Simulation summary

With LAK on r2SCAN geometries, we obtain for an In atom (neighbours O at 2.03, 2.07, 2.12, 2.19 and 2.27 Å; nearest metal Zn at 2.98 Å; 4.43 Å from the defect) at interstitial H (charge 0; as H on metal; nearest metals Zn at 1.6 Å, Ga at 3.5 Å, Ga at 4.1 Å, Ga at 4.2 Å and In at 4.4 Å) in underdense amorphous InGaZnO4 of density 4.75 g/cm³ (remark: a learned potential made the glass; this form is never the stable one in HSE06) a s-orbital spin population in the atom's PAW sphere of -0.003 electrons, a p component of the local spin magnetization in the PAW sphere of -0.001 electrons and an on-site d spin population (PAW sphere) of 0.002 electrons.